Simulation summary

formula & space group & system & theory & remark & result & measured \\
\hline
Ca3MgSi4O12 & Ia-3 & - & HSE06 & - & calculated least direct gap 6.70 eV & - \\
(105)-oriented tetragonal Cd1 Cu2 Ge4 S10 surface & I-42d & alternative termination & r²SCAN & may be polar & surface energy 0.54 J/m² & - \\
Ta4Ni2Pt3 & Cmmm & - & r²SCAN & - & density 17.52 g/cm³; energy above competing phases 20 meV/atom; cohesive energy 7.01 eV/atom; states at Fermi level 0.64 per eV per atom & - \\
β-tin & - & - & r2SCAN+rVV10 & - & density 7.27 g/cm³; energy above competing phases 72 meV/atom; cohesive energy 3.39 eV/atom; states at Fermi level 0.43 per eV per atom & density 7290 kg/m³ (β (white), 293 K), cohesive energy 3.14 eV per atom (tetragonal) \\
(01-13)-oriented trigonal Al2 Ge2 Th1 surface & P-3m1 & - & r²SCAN & - & surface energy 0.74 J/m² & - \\
triclinic C20 N40 Sn1 Zn19 & P1 & - & r²SCAN & - & bulk modulus 69 GPa & - \\
(21-31)-oriented rhombohedral Bi1 F24 P7 Pt2 surface & R3m & - & r2SCAN+rVV10 & - & surface energy 0.12 J/m² & - \\
BeHPO4·H2O & P1 & - & r2SCAN+rVV10 & - & energy of formation -1.96 eV per atom & - \\
monoclinic Ag2 As3 Li7 & Cc & - & r2SCAN+rVV10 & - & energy of formation -0.60 eV per atom & - \\
HgZn2(SeH)Se2Cl & P21/m & - & HSE06+D3 & - & energy of formation -0.61 eV per atom & - \\
monoclinic ordered CsIn$_{0.25}$Ga$_{0.75}$Se$_{2}$ & Cc & - & r²SCAN & - & energy of formation -1.17 eV per atom & - \\
CuMg14CdO16 & Pmmm & - & PET-OMat corrected by r2SCAN+U, by classical dynamics & an upper limit & log10 of O's tracer diffusion coefficient (or its upper limit) at 1200 K with 2% of its sites empty, in dynamics under a potential corrected by DFT -8.39 cm²/s; log ionic conductivity of O (or its upper limit) at 1200 K with 2% of its sites empty -2.92 log₁₀ of S/cm & - \\
triclinic Gd8 O27 Si8 & P1 & - & HSE06 & - & calculated least direct gap 5.54 eV; calculated band gap with spin-orbit coupling 5.33 eV & - \\
Pb2LaCl2F5 & Cmcm & (100) surface & r2SCAN+rVV10 & - & surface energy 0.25 J/m² & - \\
Ag7CuF4 & P3m1 & - & a learned potential, on a structure that the potential relaxed and DFT didn't & - & volume by a learned potential, on a structure that it relaxed and DFT didn't 14.00 Å³ per atom; formation energy by a learned potential, on a structure that it relaxed and DFT didn't -0.712 eV per atom; energy above rivals by a learned potential, on a structure that it relaxed and DFT didn't 112 meV per atom & - \\
triclinic Cs1 Cu1 Hg2 Si2 Te6 & P-1 & - & r2SCAN+rVV10 & - & bulk modulus 15 GPa & - \\
cubic Na1 Se3 Sn1 Sr3 & I-43m & - & HSE06 & - & calculated least direct gap 2.15 eV; calculated band gap with spin-orbit coupling 1.97 eV & - \\
rhombohedral In11 O26 Rb12 Sc3 & R3 & - & HSE06 & - & calculated band gap 2.77 eV & - \\
chalcopyrite LiInTe2 & I-42d & - & r2SCAN+rVV10 & - & bulk modulus 28 GPa & - \\
CoSn & P6/mmm & - & r²SCAN & - & largest atomic moment 1.11 μB; magnetisation 0.00 T; size of the spin polarisation at Fermi level 0.00 %; lead of parallel spins over the best other order -27 meV per magnetic atom & - \\
K4Sc14Se21 & C2/m & - & r²SCAN & - & volume 25.8 Å³ per atom & - \\
rhombohedral K1 La4 P3 Te2 & R-3m & - & HSE06 & - & volume 31.6 Å³ per atom & - \\
Li3Ta8Ir8Al3Sn5 & Pmm2 & (101) surface & PBEsol & may be polar & surface energy 2.12 J/m² & - \\
orthorhombic Au1 B3 Hf2 & Cmcm & - & r²SCAN & - & net moment 0.00 μB per atom & - \\
monoclinic ordered In$_{0.5}$Ga$_{0.5}$AlO$_{3}$ & C2/c & - & HSE06 & - & energy of formation -2.38 eV per atom & - \\
tetragonal Cu6 Fe7 Si3 & P4/mmm & - & r²SCAN & the magnetic order is undecided & net moment 0.00 μB per atom & - \\
triclinic As1 In15 Ir1 O64 V15 & P1 & - & HSE06 & - & calculated band gap 1.91 eV & - \\
cubic ordered Mg$_{0.75}$Hg$_{0.25}$Se & P-43m & point defect Vac$_{\mathrm{Se}}^{×}$, selenium-rich environment & r2SCAN+rVV10 & - & defect formation energy 2.83 eV & - \\
trigonal As1 C1 Ge1 Mo2 & P3m1 & - & r²SCAN & - & net moment 0.00 μB per atom & - \\
monoclinic Nb4 S4 V1 & C2/m & - & PBEsol & - & energy of formation -1.00 eV per atom & - \\
tetragonal O5 V1 W1 & P4/n & - & r2SCAN+U+rVV10 & - & energy of formation -2.26 eV per atom & - \\
tetragonal Cd3 Mg3 Se4 Te2 & P-4m2 & - & G0W0 from r2SCAN (with r2SCAN's spin-orbit coupling added) & - & calculated least direct gap by G0W0 with spin-orbit coupling 2.40 eV; calculated excess of the least direct gap over the band gap by G0W0 with spin-orbit coupling 0.00 eV & - \\